| Crystal | Symmetry | Case | Theory | Remark | Result |
|---|---|---|---|---|---|
| the reaction CHOH* → CH* + OH* on Al-terminated D023-ZrAl3(110) | - | - | r²SCAN+rVV10//rev-vdW-DF2 | not checked against measurements | reaction energy E$_{rxn}$, non-interacting separate adsorbates -2.55 eV |
| Ga-Zn-O in the amorphous phase (Ga:Zn at. ratio 2:1) | - | O atom (bonded to 2 Ga and 1 Zn; 3.44 Å from the defect) at an O vacancy (charge +2; the missing O was bonded to 2 Ga and 1 Zn; nearest metals Zn at 2.4 Å, Ga at 2.5 Å, Ga at 2.8 Å, Ga at 2.9 Å and Zn at 3.3 Å) | HSE06 on r²SCAN geometries | such values missed their lab check; a learned potential made the glass | NQCC C_Q for ¹⁷O -4.11 MHz |
| amorphous In-Ga-Zn oxide (In:Ga:Zn = 2:3:1) | - | O atom (neighbours Ga at 1.81 Å (which has 4 O), Zn at 1.90 Å (4 O), Zn at 2.00 Å (3 O); 3.02 Å from the defect) at an O vacancy (charge 0; the missing O was bonded to 2 In, 1 Ga and 1 Zn; nearest metals Zn at 1.4 Å, In at 1.8 Å, In at 2.3 Å, Ga at 2.7 Å and Ga at 3.8 Å) | r2SCAN meta-GGA | not checked against measurements; a learned potential made the glass; with the core hole its sign may differ | O 1s BE shift (initial state only) vs. mean O BE of the defect-free film -0.17 eV; initial-state contribution to the O 1s binding energy shift, referenced to the same atom with no defect present -0.87 eV |
| gas-phase proton-transfer reaction SiHCl$_{3}$ + HBr → SiHBrCl$_{2}$ + HCl | - | - | ωB97X-D3(BJ) | - | length of the newly formed Si–Br bond in the first product 2.19 Å; Mayer bond order of the new Si-Br bond in the first product 1.21; Hirshfeld charge q(Si) in the first product 0.33 e; new H–Cl bond length in the second product 1.28 Å; Mayer bond index for the H-Cl bond formed in the second product 0.99 |
| Ga-Zn-O in the amorphous phase (Ga:Zn at. ratio 5:1) | - | O atom (bonded to 3 Ga; 3.43 Å from the defect) at interstitial H (charge -1; as a hydroxyl; nearest metals Ga at 2.4 Å, Zn at 2.5 Å, Zn at 2.5 Å, Ga at 2.6 Å and Ga at 2.7 Å) | r2SCAN meta-GGA | such values missed their lab check; a learned potential made the glass; metals trap two of the electrons; includes a lasting rearrangement of the glass | NQCC C_Q for ¹⁷O 4.81 MHz; EFG asymmetry parameter η 0.31 |
| BiSbTe$_{3}$ | P2/m | Ba incorporated on the Sb sublattice (BaSb), ordered alloy | DD-RSH-CAM | this method missed its lab check | most positive stable charge state 0.00 e; lowest stable net charge -1 e |
| Si$_{2}$CN$_{4}$ | Aea2 | La incorporated on the C sublattice (LaC) | DD-RSH-CAM | less sure for a partly filled d or f shell; this method missed its lab check | (3+/+) transition level above the valence band 2.34 eV; (3+/+) transition level below the conduction band 5.12 eV; (+/0) donor level above the valence band 3.00 eV; (+/0) donor level below the conduction band 4.46 eV; (0/-) acceptor level above the valence band 3.68 eV; (0/-) acceptor level below the conduction band 3.77 eV |
| MoOCl4 adsorbed on Si(111), with one H on each top Si atom | - | coverage 0.87 per nm², intact | r²SCAN+rVV10 | the gap nearly closes, so it's sensitive to the cell and method | total Bader charge summed over the adsorbate atoms, net of nuclear charge -0.36 e; shift in the local vacuum level above the surface upon adsorption 1.35 eV; absolute value of the Hirshfeld magnetic moment on the adsorbate 0.38 Bohr magnetons |